DFT results

We ran HSE06 (relaxed in HSE06) on H interstitial in amorphous In-Hf-Zn-O (In:Hf:Zn = 3:1:2) (145-atom sample no. 4) (remark: a learned potential made the glass; not checked against measurements; the RPA puts such levels lower in energy) and found that its charge transition level ε(+1/-1) below the CBM using the lowest-energy site of each charge state (-1 state restricted to the hydride) is -0.47 eV and its (+1/-1) charge transition level below the conduction band minimum, between the most stable site of each charge state is -0.34 eV.
We ran r2SCAN on O interstitial in amorphous In-Ga-Zn-O (In:Ga:Zn = 5:1:3) (at a site where it rests at charge 0 as a peroxide ion, with O bonded to Zn at 2.03 Å, In at 2.18 Å, In at 2.65 Å, and O bonded to In at 2.10 Å, In at 2.16 Å) (remark: a learned potential made the glass; not checked against measurements, and a related check on crystals missed; a single hole may be bound too weakly; one site in one model) and found that its (0/-1) CTL below the CBM is 0.62 eV, its (-1/-2) CTL below the CBM is 0.55 eV, its (0/-1) CTL above the VBM is 0.57 eV and its (-1/-2) CTL above the VBM is 0.64 eV.
When an O vacancy occupied by one H in amorphous indium–gallium–tin–zinc oxide with In:Ga:Sn:Zn = 2:1:1:2 (mean over sites) is calculated with HSE06 (relaxed in HSE06) (remark: a learned potential made the glass; not checked against measurements; the RPA puts such levels lower in energy; some of its traps are shallow in r2SCAN, and may ionise in a larger cell; at some sites another trap is over 1 eV lower), the (+1/-1) CTL below the CBM is -0.76 eV and the CTL (+1/-1) depth from the CBM, including any downhill hop at each charge is -0.82 eV.
When an interstitial O2 molecule in amorphous In-Ga oxide (In:Ga = 1:5) (at a site beside a void where it rests at charge 0 as a triplet O2 molecule, with O bonded to no metal, and O bonded to no metal) is calculated with HSE06 (relaxed in HSE06) (remark: a learned potential made the glass; not checked against measurements, and a related check on crystals missed; one site in one model), the (0/-1) CTL below the CBM is 0.52 eV and the (-1/-2) CTL below the CBM is 0.97 eV.
When O interstitial in amorphous In-Ga-Zn-O (In:Ga:Zn = 2:1:1) (at a site where it rests at charge 0 as a peroxide ion, with O bonded to Ga at 2.01 Å, In at 2.18 Å, and O bonded to In at 2.20 Å, In at 2.21 Å, In at 2.60 Å) is calculated with HSE06 (remark: a learned potential made the glass; not checked against measurements, and a related check on crystals missed; a single hole may be bound too weakly; one site in one model; includes a lasting rearrangement of the glass), the (-1/-2) CTL below the CBM is 1.30 eV and the (-1/-2) CTL above the VBM is 1.16 eV.
We ran HSE06 on tantalum on the titanium site in tetragonal TiPbO<sub>3</sub> [P4mm, No. 99] (remark: spin-orbit coupling matters here, and is left out; less sure for a partly filled d or f shell; the host's gap is unsure; this method missed its lab check) and found that its (+1/0) CTL below the CBM is 0.35 eV.
When interstitial Ni in GeSi3 [P-4m2] (an ordered alloy) is calculated with DD-RSH-CAM (remark: a lower state may be missing; less sure for a partly filled d or f shell; this method missed its lab check), the (+1/0) CTL below the CBM is 0.02 eV.
When Cr on Sc's site in ScAl7N8 [Cm] (an ordered alloy) is calculated with HSE06 (remark: less sure for a partly filled d or f shell; a charge may not be stable; the host's gap may be too narrow; this method missed its lab check), the (-1/-2) CTL below the CBM is 0.17 eV.